Computed values

With rev-vdW-DF2//r2SCAN+rVV10, we obtain for the etch step (*Si)2Si(OH)2 + H2O(g) → (*Si)Si(OH)3 + *SiH (H2O breaking the Si-Si back bond; once the site has reacted with 1 H2O) on (100) surface of Si₀.₅Ge₀.₅ in the 2×1 reconstruction with one H at each end of every dimer (scission of the 2.36 Å bond at the Si center initially coordinated by O (1.64 Å), O (1.65 Å), Si (2.36 Å) and Si (2.36 Å), 1.22 nm² cell) (remark: not checked against measurements; one random arrangement of the alloy) an E_ads of the reactant (negative if bound) of -0.49 eV and an E(product) − E(separated reactants) of -0.80 eV.
With r2SCAN+rVV10, we obtain for zinc blende Al₀.₇₅Sc₀.₂₅N doped with 8.33% In on the cation sites (0 GPa, Al₃₂Sc₁₂In₄N₄₈ quasirandom supercell, single configuration) (remark: not checked against measurements) a unit-cell dimension a of 4.539 Å.
With HSE06 hybrid DFT, we obtain for polar orthorhombic (Pca21) Hf₀.₅Zr₀.₅O₂ with Sm on 12.5% of the cation sites and compensating vacancies on 3.12% of the O sites (0 GPa, Hf₁₄Zr₁₄Sm₄O₆₂ quasirandom supercell, single configuration) (remark: not checked against measurements; the polar phase is strongly distorted) a Hill-averaged bulk modulus of 189 GPa and a shear modulus G (VRH) of 88 GPa.
With rev-vdW-DF2//r2SCAN+rVV10, we obtain for the reaction Ru(chd)(CO)3 → Ru(chd)(CO)2* + CO (Ru(chd)(CO)3 = tricarbonyl(1,3-cyclohexadiene)ruthenium) at a full inhibitor layer of acetic acid (bound by AcOH + NH2* → C2H3O2* + NH3; 4.3 per nm²), less one molecule per cell, on amorphous Si₃N₄ film surface with NH₂ and NH site densities of 4.3 and 4.3 nm⁻², respectively (simulation cell cross-section 1.16 nm²) (remark: not checked against measurements; its edge-sharing tetrahedra may be unusually reactive; one patch of a glass that a learned potential made; the slab has a lower form) an energy of the adsorbed products relative to the separated reactants of 0.66 eV and an overall energy change of reaction from isolated reactants to isolated products of 0.93 eV.
Calculations on the saddle point for N migration into the W(110) surface (nitrogen coverage 1.8 nm⁻², connecting the most favorable sites on the surface and at most 2.15 Å beneath it) with rev-vdW-DF2 yield a N z-coordinate relative to the top atoms of the clean slab (positive towards vacuum) of -0.42 Å, a minimum N–W interatomic distance of 1.95 Å and a N Bader charge of -1.42 e.
Calculations on MgBr⁻ formation through loss of neutral OH in DEA to gaseous MgBr(OH) with r2SCAN-D4//ωB97X-D3(BJ) (remark: not checked against measurements) yield a thermochemical threshold at 0 K of 2.97 eV.
Calculations on one Ar atom in OSG network (SiCOH) of composition Si₂₇C₁₈O₄₅H₅₄ with 1.5 silicon atoms per CH3 group (TS geometry at one supercell's bottleneck, centred 1.8 Å from the nearest atom of the empty host, with a closest Ar–H contact of 2.74 Å) with r2SCAN+rVV10 (remark: the glass is a bond-switching model) yield a maximum guest harmonic frequency in the frozen-host approximation of 110 cm⁻¹ and a 2nd highest harmonic frequency of the guest (host atoms fixed) of 60 cm⁻¹.
With ωB97M(2)//PBE0-D3(BJ), we obtain for the gas-phase reaction Se(NEtMe)2 → Se(NHMe)(NEtMe) + C2H4 (remark: not checked against measurements) an enthalpy of activation, ΔH‡, at T = 298 K for one step of 271.2 kJ/mol.
Calculations on a tin–copper defect pair (Sn_Zn–Cu_Zn) in zincite (ZnO) (charge state +1) with r2SCAN meta-GGA (remark: such values missed their lab check) yield an O 1s binding energy shift relative to defect-free bulk in the initial-state approximation (single atom 1.2 Å from the defect centre) of 1.07 eV, an O 1s binding energy shift relative to defect-free bulk in the initial-state approximation (single atom 1.9 Å from the defect centre) of 0.23 eV, a ΔEB(O 1s) relative to the perfect crystal (initial state, mean of 2 atoms 2.9 Å from the defect centre) of 1.37 eV, a ΔEB(O 1s) relative to the perfect crystal (initial state, mean of 2 atoms 3.0 Å from the defect centre) of 0.21 eV, an O 1s binding energy shift relative to defect-free bulk in the initial-state approximation (single atom 3.6 Å from the defect centre) of 1.25 eV and an O 1s binding energy shift relative to defect-free bulk in the initial-state approximation (single atom 4.3 Å from the defect centre) of 0.27 eV.
Calculations on an O atom (of a hydroxyl; neighbours Zn at 1.99 Å (which has 4 O), In at 2.17 Å (6 O), In at 2.45 Å (6 O); H at 1.006 Å; 1.01 Å from the defect) at interstitial H (charge -1; as a hydroxyl; nearest metals Ga at 2.5 Å, Zn at 2.6 Å, Zn at 2.7 Å, In at 2.7 Å and Zn at 2.8 Å) in non-crystalline InGaZnO₄ formed by cooling at 270 kelvin per picosecond with HSE06 ΔSCF on r2SCAN geometries (remark: a learned potential made the glass; it may ionize in a larger cell; metals trap two of the electrons, and in HSE06 such forms are almost never as stable as charge +1; includes a lasting rearrangement of the glass; without the cell's charged background, about 0.2 eV higher per unit of positive charge) yield an O 1s BE shift vs. mean O BE of the defect-free film of 0.39 eV.
With optB88-vdW//rev-vdW-DF2, we obtain for the dissociation step *CCCCC → *CCCC + *C on the Si-terminated (111) facet of NiSi₂ (remark: the same calculation in rev-vdW-DF2 missed its lab check; the surface itself rearranges) a forward activation barrier from the adsorbed reactant of 1.75 eV.
Calculations on an S atom (in OS; bonded to O, and to 2 Ru of the surface) of reacted SOCl2 (split into OS (on Ru) and 2 × Cl (on Ru)) on O(2×2)/Ru(0001) surface with hcp-site O at 1/4 ML coverage (0.99 nm⁻² coverage) with RPBE ΔSCF on r2SCAN+rVV10 geometries (remark: not checked against measurements; other products may be lower) yield an EB(S 2p3/2) + φ(adsorbate-free surface) − EB(S 2p3/2 of gaseous SOCl₂, site bonded to O and 2 Cl) of -6.13 eV.
With DFT-LDA, we obtain for wurtzite AlN doped with 16.7% Lu on the cation sites (0 GPa, Al₄₀Lu₈N₄₈ quasirandom supercell, single configuration) (remark: the same calculation in r2SCAN+rVV10 missed its lab check) an optical dielectric constant normal to the c-axis of 4.97 and an ε∞,∥ of 5.18.
With r2SCAN + a wind-force scattering model, we obtain for the jump of one host Si atom into a neighboring Si vacancy in NbSi₂ in P6₂22 (jump vector (0.32, 0.63, 0) in fractional coordinates, jump length 2.64 Å) (remark: this method missed its lab check; the calculated sign isn't robust; its sign is often wrong in transition metals) an electron-wind coefficient K = Z*_wind ρ for current along the jump (negative for a push along the electron flow) of 17 uOhm cm.
With r2SCAN+rVV10, we obtain for a vacuum-separated Hf₀.₅Zr₀.₅O₂ (1̄11) slab containing 2 cation layers and constructed from the monoclinic structure (space group P21/c) (Hf and Zr ordered on alternate planes, bare slab with its in-plane cell relaxed, areas taken before relaxation) (remark: not checked against measurements) a mean M–(μ_2-O) bond distance on the face with the higher vacuum energy level of 1.96 Å, a mean Bader charge on O atoms coordinated to 2 cations on the higher-vacuum-level face of -1.21 e, a mean M–(μ_3-O) bond distance on the face with the higher vacuum energy level of 2.12 Å, a mean Bader charge on O atoms coordinated to 3 cations on the higher-vacuum-level face of -1.33 e, a mean M–(μ_4-O) bond distance on the face with the higher vacuum energy level of 2.17 Å and a mean Bader charge on O atoms coordinated to 4 cations on the higher-vacuum-level face of -1.35 e.
Calculations on the reaction cyclo[C(CH2CH3)CH2CH2CHCH]* → EtCpH* + H* on Ru/Si-terminated CsCl-type RuSi(110) (EtCpH: 1-ethylcyclopentadiene) with RPBE//rev-vdW-DF2 yield a forward activation barrier from the adsorbed reactant of 0.75 eV.
With HSE06 on r2SCAN geometries, we obtain for an In atom (bonded to 4 O; 3.43 Å from the defect) at an O vacancy (charge 0; the missing O was bonded to 4 Zn; nearest metals Zn at 1.7 Å, Zn at 1.8 Å, Zn at 2.0 Å, Zn at 2.1 Å and Zn at 2.8 Å) in amorphous InGaZnO_x (In/Ga/Zn molar ratio 1/1/4) (remark: such values missed their lab check, which had only other elements; a learned potential made the glass) a ¹¹⁵In nuclear quadrupole coupling constant (C_Q) of -183 MHz.
With r2SCAN meta-GGA, we obtain for the Ta adatom on CuAl₂-structured Ta₂Si(211) with Si termination (outermost atoms shifted to the lowest-energy configuration found without enlarging the as-cut cell) (remark: not checked against measurements; may include the magnetism of the slab's underside; uses lower magnetic states in which it wasn't relaxed; this form of the face wouldn't be stable in equilibrium) an effective energy of formation at 300 °C with respect to the bulk stoichiometric crystal of 0.76 eV.
With B2GP-PLYP-D3(BJ)//ωB97X-D3(BJ), we obtain for the gas-phase dipolar dissociation e⁻ + AuCl(PH₃) → AuCl⁻ + PH₃⁺ + e⁻ (remark: not checked against measurements) a thermochemical threshold at 0 K of 10.08 eV.
Calculations on the gas-phase dissociative electron attachment e⁻ + GeMe3(acac) → GeMe2(acac) + CH3⁻ (acac: acetylacetonato) with ωB97M-V//ωB97X-D3(BJ) (remark: not checked against measurements) yield a thermochemical threshold at 0 K of 2.47 eV.
With r2SCAN+rVV10, we obtain for the etch step (*Si)3Si(NH2) + HF(g) → (*Si)2SiF(NH2) + *SiH (HF breaking the Si-Si back bond) on Si(111):H (1 H per top Si) (supercell cross-section 1.15 nm²) (remark: its k-points omit Γ, so the gap may be too wide) a highest occupied level of the slab relative to the vacuum level before reaction of -4.80 eV and a vacuum-aligned LUMO level of the starting slab of -3.37 eV.
With r2SCAN+rVV10//rev-vdW-DF2, we obtain for SiBrI₂(ads) → SiI₂(ads) + Br(ads) on Si-terminated TaSi₂(101̄2) (remark: the same calculation in rev-vdW-DF2 missed its lab check) a forward activation barrier from the adsorbed reactant of 0.29 eV.
With ωB97M-V//ωB97X-D3(BJ), we obtain for gas-phase Fe(CO)₃(N₂) fragmentation yielding Fe(CO)₃ and N₂ (remark: not checked against measurements) a BDE at 0 K of 0.59 eV.
With transition-state theory on HSE06-D3(BJ)//r2SCAN+rVV10, we obtain for MoO2Cl2 adsorbed on a full inhibitor layer of (dimethylamino)trimethylsilane (bound by SiMe3(NMe2) → SiC3H9* + C2H6N*; 0.8 per nm²) on bare amorphous HfO₂ substrate (surface cell area 1.19 nm², p = 10 Pa) (remark: not checked against measurements; one patch of a glass that a learned potential made; with estimated vibrations) a log₁₀ of the equilibrium fractional surface coverage of the undissociated molecule at 400 °C, reactions excluded of -0.7.
With PBE0-D3(BJ)/SMD//B3LYP-D4, we obtain for the solution-phase reaction NH₃ + Ge(OH)₂(SiH₃)₂ → Ge(OH)₂(NH₂)(SiH₃) + SiH₄ (solvent: water) (in pure water, 1 M undissociated molecules, continuum solvation only) (remark: checked against only a few measurements) a ΔrG(25 °C) of -1.2 kJ/mol.
With scalar-relativistic LDA, we obtain for an isolated system of one neutral silicon atom and one neutral niobium atom (lowest potential curve found, separated-atom asymptote set to zero) (remark: not checked against measurements) an interaction energy at a separation of 1.1 Å of 65.74 eV, an interaction energy at a separation of 1.2 Å of 40.81 eV, an interaction energy at a separation of 1.3 Å of 24.99 eV, an interaction energy at a separation of 1.4 Å of 14.90 eV, an interaction energy at a separation of 1.5 Å of 8.332 eV and an interaction energy at a separation of 1.6 Å of 3.847 eV.
With ωB97M-V//ωB97X-D3(BJ), we obtain for electron-impact ion-pair formation from gas-phase AlCl(SH) giving Al(SH)⁺ and Cl⁻ (remark: not checked against measurements) a thermochemical threshold at 0 K of 8.15 eV.
Calculations on the reaction Ru(EtCp)2* → Ru(cyclo[C(CHCH3)CHCHCHCH])(EtCp)* + H* on Al-terminated RuAl(100) with harmonic transition-state theory on optB88-vdW//rev-vdW-DF2 (remark: the same calculation in rev-vdW-DF2 missed its lab check on barriers; a bond is so stretched that an adsorbate may be little more than its pieces) yield a log10 of the reverse rate constant in s⁻¹ at 300 °C, per site at unit coverages of -7.9.
Calculations on the dissociative attachment process e + CFBr₃ → Br⁻ + CFBr₂ in the gas phase with B2GP-PLYP-D3(BJ)//ωB97X-D3(BJ) (remark: not checked against measurements) yield a thermochemical threshold at 0 K of -0.78 eV.
With PBEsol (partly with r2SCAN force constants) + T-matrix and Boltzmann transport, we obtain for germanium on the boron site in cubic BAs (q = +1, defect density 1×10²⁰ cm⁻³, RTA at 300 K, without phonon-carrier scattering) (remark: the same calculation in r2SCAN missed its lab check on dopants that give free carriers; from a small supercell, whose images affect the defect strongly) a phonon frequency f_50 at 50% of the accumulated κph of 4.7 THz and a phonon mean free path at 50% cumulative thermal conductivity of 270 nm.
With r2SCAN+rVV10, we obtain for Ge(111), with one H on each top Ge atom, after replacing 2.4 H per nm² by I (1.25 nm² cell) (remark: this method missed its lab check on level shifts) a highest occupied state of the slab relative to the vacuum level of -5.15 eV and a conduction band minimum of the slab relative to vacuum of -4.35 eV.
Calculations on PtAl in P2₁3 with PBEsol on rescaled r2SCAN geometries (remark: not checked against measurements) yield a bulk ballistic conductance per unit area along [100] at room temperature of 0.209 ×10¹⁵ S/m².